First-principles data

r2SCAN+D3(BJ) predicts that a substitutional lead impurity at the arsenic site (3-fold site) in rhombohedral As3 Se2 (space group R-3m, No. 166) (1 of 21 replaced) has an electronic DOS in a window of about ±0.4 eV centered on the Fermi energy of 0.290 states/eV per atom.
SG4 gives trigonal Al3 Ga3 N4 P2 (space group P3m1, No. 156) an electronic DOS in a window of about ±0.4 eV centered on the Fermi energy of 0.068 states/eV per atom.
PBEsol predicts that a (311)-oriented face-centered cubic platinum surface (slab thickness = 9.5 Å) has an electron work function of 5.6 eV. Experimentally, Pt (Fm-3m) has a work function of 5.7 eV (approximate value).
HSE06 predicts that a (11-20)-oriented hexagonal P1 Pd1 Sr1 surface (space group P-6m2, No. 187) (slab thickness = 6.1 Å) (remark: doubtful: it includes the strain energy of another functional's geometry) has a surface energy σ of 1.1 J m⁻².
r2SCAN+SOC predicts that a (110)-oriented cubic Cu1 Mg1 Pd1 Zr1 surface (space group F-43m, No. 216) (slab thickness = 6.8 Å) (remark: doubtful) has an electronic DOS in a window of about ±0.2 eV centered on the Fermi energy of 0.575 states/eV per atom.
r2SCAN gives a neutral Mg vacancy (site 1 of 5) in Mg14GaSn (space group P4/mmm) (32-atom cell) an average displacement of first-nearest-neighbor atoms away from the defect site of -0.019 Å and a maximum host-atom displacement Δr_max of 0.047 Å.
r2SCAN gives a neutral iridium interstitial in trigonal Ga3 Ir2 Sc3 (space group P31m, No. 157) (24-atom host supercell) a maximum host-atom displacement Δr_max of 0.310 Å.
BLYP gives rhombohedral Al6 Nb3 Pt2 W1 (space group R3m, No. 160) (remark: doubtful: it includes the strain energy of another functional's geometry) a ΔE_mix vs. R-3m W2PtAl3 and R-3m Nb2PtAl3 of -17.64 meV per atom.
r2SCAN predicts that a (11-20)-oriented rhombohedral Co1 Cu1 Sn4 surface (space group R-3m, No. 166) (slab thickness = 6.6 Å) has a surface energy σ of 0.8 J m⁻².
r2SCAN+SOC predicts that a (100)-oriented tetragonal Ba1 Pt4 Si4 surface (space group I4/m, No. 87) (slab thickness = 4.2 Å) (remark: doubtful: it includes the strain energy of another functional's geometry) has a surface energy σ of 1.2 J m⁻².
r2SCAN+SOC predicts that a (010)-oriented orthorhombic Mo3 Nb1 W2 surface (space group Cmmm, No. 65) (slab thickness = 9.5 Å) has an electron work function of 3.9 eV.
r2SCANh gives a substitutional calcium impurity at the magnesium site in monoclinic Mg2 Mn1 O3 (space group C2/m, No. 12) (1 of 8 replaced) a calculated widest DOS gap near the Fermi level E_F of 3.358 eV, a calculated highest occupied to lowest unoccupied eigenvalue gap of 3.358 eV, a net μ_spin per cell of 0.000 μB and a maximum spin magnetic moment on a single atom of 4.412 μB.
r2SCAN gives a substitutional tin impurity at the indium site in tetragonal Ag5 In1 Zn1 (space group P4/mmm, No. 123) (1 of 4 replaced) a cell length a of 4.257 Å, a unit-cell parameter c of 7.140 Å, an average bond length at the dopant site (12 nearest neighbors) of 2.980 Å and a ΔV_atom/V_atom of 0.314 %.
GW (G₀W₀@r2SCAN) predicts that cubic Al4 P1 Sb3 (space group P-43m, No. 215) has a calculated widest DOS gap near the Fermi level E_F of 1.246 eV and a calculated highest occupied to lowest unoccupied eigenvalue gap of 1.246 eV.
MS0 predicts that the (100) surface of ZnIn2SnSb4 (space group I-42m) (16.0 Å film) has an E_vac − E_VBM of 5.0 eV.
OFR2 predicts that a substitutional platinum impurity at the silver site (4-fold site) in monoclinic Ag2 S3 Si1 (space group P21/c, No. 14) (12.5% Pt doping) has a net μ_spin per cell of 1 μB and a maximum spin magnetic moment on a single atom of 0.413 μB.
mBEEF gives the (110) surface of Ti4MoNi (space group P4/mmm) (8.7 Å film) an electron work function of 4.2 eV.
HSE06 gives a (001)-oriented tetragonal Ge1 Ta1 Ti1 surface (space group I4/mmm, No. 139) (slab thickness = 21.2 Å) an electronic DOS in a window of about ±0.2 eV centered on the Fermi energy of 0.422 states/eV per atom.
r2SCAN+SOC predicts that a (10-10)-oriented hexagonal Au2 Cu3 In1 surface (space group P-62m, No. 189) (slab thickness = 17.0 Å) has an electron work function of 4.8 eV.
optB88-vdW gives a (010)-oriented monoclinic As1 B3 N1 P1 surface (space group Cm, No. 8) (slab thickness = 8.9 Å) an E_vac − E_VBM of 5.6 eV.
HSE06@PBE gives the (100) surface of Cd3SSeTe (space group Imm2) (4.4 Å film) a calculated minimum direct energy gap of 2.374 eV.
MACE-MPA-0 (machine-learned potential) gives orthorhombic Bi4 La2 Sb1 Y3 (space group Imm2, No. 44) an atomic volume of 34 Å³ per atom.
r2SCAN+D3(BJ)-ATM predicts that a (100)-oriented tetragonal Br4 In1 K3 surface (space group I4/mmm, No. 139) (slab thickness = 16.3 Å) has a surface energy σ of 0.2 J m⁻².
r2SCAN+D3(BJ)-ATM predicts that a (110)-oriented tetragonal Ag2 As2 Si1 surface (space group I-42d, No. 122) (slab thickness = 14.4 Å) has an E_vac − E_VBM of 5.0 eV.
HSE06 predicts that monoclinic Ru1 Si1 Zr1 (space group Cc, No. 9) has an electronic DOS in a window of about ±0.4 eV centered on the Fermi energy of 0.290 states/eV per atom.
HSE06 gives a (001)-oriented orthorhombic Fe1 O3 Sr2 surface (space group Immm, No. 71) (slab thickness = 12.4 Å) a maximum spin magnetic moment on a single atom of 3.529 μB.
HSE06 gives a slab cut parallel to the (001) plane of Ag2 Co2 Cu1 (roughly 11 angstroms thick, using the ordered phase's crystallographic axes, outermost silver atoms replaced by indium) a net magnetic moment μ of 0.8 Bohr magnetons per atom.
PBEsol predicts that a (100)-oriented tetragonal Ag8 In1 surface (space group I4/mmm, No. 139) (slab thickness = 8.7 Å) has a surface energy σ of 1.1 J m⁻².
HSE06 gives a (311)-oriented L12 Fe3Pt surface (slab thickness = 4.4 Å) a calculated band-gap energy of 0.0 eV.
PBEsol predicts that a substitutional magnesium impurity at the lithium site in cubic H6 Li1 Na2 Rh1 (space group Fm-3m, No. 225) (1 of 4 replaced) has a cell length a of 7.240 Å, an average bond length at the dopant site (6 nearest neighbors) of 1.950 Å and a ΔV_atom/V_atom of 2.319 %.
PBEsol+DMFT predicts that cubic Co1 Fe3 Sn4 (space group Im-3m, No. 229) (remark: not the ground state) has a largest lasting magnetic moment of any d shell in the paramagnetic regime of 0.750 μB, a largest instantaneous d-shell magnetic moment of 1.815 μB and a quasiparticle mass renormalisation of 2.203.
HSE06 predicts that tetragonal F1 La1 P1 Rh1 (space group P4/nmm, No. 129) has a calculated band-gap energy of 0.0 eV.